r2SCAN+rVV10 run on hexagonal BeO (10-10) grown on tetragonal Ba3In2O6 (001) finished: interface separation energy = 1.60 J m⁻², minimum interfacial distance = 1.70 Å, dipole-induced potential shift at the interface = 2.61 eV
r2SCAN+rVV10 run on orthorhombic SrRuO3 (010) grown on tetragonal CoPt (001) finished: interface separation energy = 3.96 J m⁻², minimum interfacial distance = 1.94 Å, ΔΦ (SrRuO3 relative to CoPt) = 0.221 eV
HSE06 with spin–orbit coupling run on Zn0.6875Cd0.3125Se/Zn0.8125Cd0.1875S0.25Se0.75 on Zn0.75Cd0.25Se(001) finished: conduction band discontinuity ΔE_c (positive if higher in Zn0.8125Cd0.1875S0.25Se0.75) = 0.141 eV, valence band discontinuity ΔE_v (positive if higher in Zn0.6875Cd0.3125Se) = 0.0879 eV, calculated E_g(Zn0.6875Cd0.3125Se) = 1.91 eV, calculated E_g(Zn0.8125Cd0.1875S0.25Se0.75) = 2.14 eV
r2SCAN+rVV10 run on CsCl-type ThTe (110) grown on orthorhombic Ag2SiO3 (001) (remark: this method failed a lab check: work of separation) finished: interface separation energy = 2.65 J m⁻²
r2SCAN+rVV10 run on Pm-3m FeRh(110) on Pnma NiSi(001) finished: interface separation energy = 3.73 J m⁻², minimum interfacial distance = 2.30 Å, ΔΦ (FeRh relative to NiSi) = 0.242 eV
r2SCAN+rVV10 run on P42/mnm MoO2(001) on Fm-3m GdSb(100) finished: interface separation energy = 1.18 J m⁻², minimum interfacial distance = 2.26 Å, ΔΦ (MoO2 relative to GdSb) = 0.424 eV
r2SCAN+rVV10 with HSE06 band edges run on P-6m2 MoP(10-10) on Pmn21 Ag3PS4(010) (remark: this method failed a lab check: a barrier's change between two metals on one substrate) finished: n-type SBH = 1.07 eV, p-type SBH = 1.23 eV
r2SCAN+rVV10 with HSE06 band edges run on fluorite CaF2 (110)/cubic CsBr (110) heterojunction finished: valence band discontinuity ΔE_v (positive if higher in CaF2) = -2.52 eV, conduction band discontinuity ΔE_c (positive if higher in CaF2) = 1.41 eV